First-principles data

We ran HISS on host Zn-O bond close to the interface of an amorphous Al2O3 film on amorphous InGa3Zn2O8 (0.5 Å into the amorphous InGa3Zn2O8 from interface 2, total charge 0, reaction: among the atoms of Zn-O + H2O, a step that breaks O-Al, Al-O and O-H and forms In-O, O-Al and O-H) (remark: one path at one site in one model; not checked against measurements) and found that its reaction energy is 0.29 eV. We ran harmonic transition-state theory on RPBE//rev-vdW-DF2 on the reaction dmpd* + O* → CH3C(CH)CHC(CH2)CH3* + OH* on Ru(0001) (dmpd: 2,4-dimethylpentadienyl) and found that its log10 of the forward rate constant in site⁻¹ s⁻¹ at 200 °C and unit coverages is -1.5, its log10 of the forward rate constant in site⁻¹ s⁻¹ at 300 °C and unit coverages is 1.1, its log10 of the forward rate constant in site⁻¹ s⁻¹ at 400 °C and unit coverages is 2.9 and its log10 of the reverse rate coefficient in s⁻¹ per surface site at 300 °C, for unit coverages of the reacting species is 3.1. We ran PBEsol on HSE06 geometries on a nearest-neighbor O_{C}–O_{C} pair in 4H-silicon carbide (4H polytype, charge +1, spin 1/2, on the hexagonal site of C and the hexagonal site of C, about C1 symmetry, nucleus: Si with 4 C at 1.87 to 1.88 Å, 3.01 Å from the atom with the most spin) (remark: this charge is never the stable one; the isotropic part lacks core polarization) and found that its isotropic hyperfine constant a(²⁹Si) is -32.4 MHz and its ²⁹Si dipolar hyperfine coupling T (A∥ = a_iso + 2T) is -3.28 MHz. When XeF2 adsorbed on amorphous Al2O3 with 7.2 OH per nm² (coverage 0.90 per nm², intact) is calculated with rev-vdW-DF2//r2SCAN+rVV10 (remark: not checked against measurements; one small patch, and a learned potential made the glass; the surface is metastable, as it has a lower form; at best metastable, as a reacted form is lower in r2SCAN+rVV10), the energy of adsorption, negative when adsorption is favorable is -0.76 eV. When the etch step (*Si)2(*SiF)GeF + F(g) → (*Si)(*SiF)GeF2 + *Si• (F• breaking the Ge-Si back bond, from the Ge side) on F-terminated Si0.5Ge0.5(100)-(2×1) surface with one F per dimer atom (initial bond lengths at one Ge site: Ge–F 1.74 Å, Ge–Si 2.40, 2.41, 2.46 Å, cell area 1.22 nm²) is calculated with r2SCAN+rVV10 (remark: not checked against measurements; its electronic state is in doubt; one random arrangement of the alloy), the reaction energy relative to the separated reactants is -2.96 eV. We ran r2SCAN+rVV10 on a Cl atom (bonded to 3 Mo of the surface; one of 2 alike) of reacted AlCl3 (split into AlCl (on Mo) and 2 × Cl (on Mo)) on clean Mo(110) (θ = 0.89 nm⁻²) (remark: other products may be lower) and found that its shortest adsorbate–surface Cl–Mo distance is 2.50 Å, its longest adsorbate–surface Cl–Mo bond is 2.56 Å and its z coordinate relative to the highest non-hydrogen atom of the slab without adsorbate is 1.9 Å. We ran HSE06 ΔSCF on an O atom (bonded to 2 Si at 1.60 to 1.62 Å with an angle of 143°; 3.8 Å from the defect's centre; 0.1 Å into the Si from the interface) at N on Si's site with added H (charge 0; 3.5 Å into the Si from the interface) in a stack of SiO2 on Si(001) (remark: atoms' shifts narrowly missed their lab check; one small model of the interface; includes this model's interface dipole) and found that its O 1s core-level shift with respect to the mean binding energy in the interior of a-SiO2 without the defect is -1.03 eV. We ran r2SCAN ΔSCF on r2SCAN+rVV10 geometries on a Cl atom (bonded to Zr, and to Si of the surface; one of 3 alike) of intact adsorbed ZrCl4 on bare (0001) β-Si3N4 (θ = 0.67 nm⁻²) (remark: not checked against measurements; the surface is metastable, as it has a lower form) and found that its Cl 2p3/2 CLS vs. Zr-bonded Cl in gas-phase ZrCl4 is -0.64 eV, its Cl 2p3/2 XPS shift due to initial-state effects, relative to Zr-bound Cl in ZrCl4 vapor is 0.46 eV and its final-state effect on the Cl 2p3/2 core-electron binding energy shift from Cl bonded to Zr in gaseous ZrCl4 is -1.10 eV.